Computed values

Compound & Space group & System & Theory & Result \\
\hline
CoPd2 & I4/mmm & (001) surface, 5.5 Å film & HSE06 & net spin moment 0.98 μB/atom \\
TaPdNiTe3 & P2_1/m, #11 & 2D sheet, layer count 1 & N12 & density of states N(E) averaged over approximately EF ± 0.2 eV 0.347 states/eV per atom \\